Calculated properties

| crystal | space group | system | method | remark | result |
|---|---|---|---|---|---|
| BaZnSnS4 | Fdd2, no. 43 | point defect Al_{Sn}, 16b lattice site, (x, y, z) = (0.07, 0.38, 0.29), growth limit where this defect forms most easily | r²SCAN+rVV10 with HSE06 band edges | further charges may be stable | defect formation energy at the valence band maximum (q = +1) 0.56 eV; defect formation energy at the valence band maximum (q = -1) 2.02 eV |
| monoclinic CaGe2O5 | - | point defect N_{O}, 8f position, fractional coordinates 0.19, 0.44, 0.93, synthesis conditions most favouring the defect | r²SCAN with HSE06 band edges | - | defect formation energy at the valence band maximum (q = +3) -0.01 eV; defect formation energy at the valence band maximum (q = +2) 0.54 eV; defect formation energy at the valence band maximum (q = 0) 3.10 eV; defect formation energy at the valence band maximum (q = -1) 5.21 eV |
| CaMgP2O7 | P-1, no. 2 | point defect V_{Mg}, at the defect's most favorable μ limit | r²SCAN with HSE06 band edges | - | defect formation energy at the valence band maximum (q = +2) 3.13 eV; defect formation energy at the valence band maximum (q = +1) 3.46 eV; defect formation energy at the valence band maximum (q = -1) 4.64 eV; defect formation energy at the valence band maximum (q = -2) 7.10 eV |
| Ge2SeS | P21/m, no. 11 | point defect Se_{S}, at the defect's most favorable μ limit | r²SCAN+rVV10 with HSE06 band edges | - | defect formation energy at the valence band maximum (q = 0) 0.08 eV |